Computed values

Q: What does strained cells' levels (r²SCAN, without spin-orbit coupling) give for bismuth orthotantalate (space group Pnna)?
A: The holes' deformation potential is 2.5 eV.

Q: What does strained cells' levels (r²SCAN, without spin-orbit coupling) give for Bi₄In₂S₉ (space group P3̄c1)?
A: The holes' deformation potential is 1.9 eV.

Task: estimate the strained cells' levels (r²SCAN, without spin-orbit coupling) result for Ge₂SeS₂ (space group Cc).
Answer: holes' deformation potential 2.1 eV

Task: estimate the strained cells' levels (r²SCAN, without spin-orbit coupling) result for La₂HgS₄ (space group C2/m).
Answer: holes' deformation potential 1.1 eV

Q: What does strained cells' levels (r²SCAN, without spin-orbit coupling) give for Ba2InO3F (space group P4/nmm)?
A: The holes' deformation potential is 2.0 eV.

Q: What does strained cells' levels (r²SCAN, without spin-orbit coupling) give for cesium hexafluorostannate(IV) (space group P3̄m1)?
A: The holes' deformation potential is 1.0 eV.

Q: What does strained cells' levels (r²SCAN, without spin-orbit coupling) give for K₂CuNbS₄ (space group Fddd)?
A: The holes' deformation potential is 1.1 eV.

Task: estimate the strained cells' levels (r²SCAN, without spin-orbit coupling) result for Sr2GaGeP (space group P21/m).
Answer: holes' deformation potential 2.6 eV

Task: estimate the strained cells' levels (r²SCAN, without spin-orbit coupling) result for MgZnSeS (space group P3m1).
Answer: holes' deformation potential 2.5 eV

Q: What does strained cells' levels (r²SCAN, without spin-orbit coupling) give for GaAlAsP (space group R3m)?
A: The holes' deformation potential is 3.3 eV.

Task: estimate the strained cells' levels (r²SCAN, without spin-orbit coupling) result for Ca3(BO3)P (space group P63/mmc).
Answer: holes' deformation potential 3.0 eV

Task: estimate the strained cells' levels (r²SCAN, without spin-orbit coupling) result for MgZn4Te5 (space group I-4) (temperature: 900, bands: hse06, carriers: holes, doping: 19).
Answer: holes' deformation potential 1.5 eV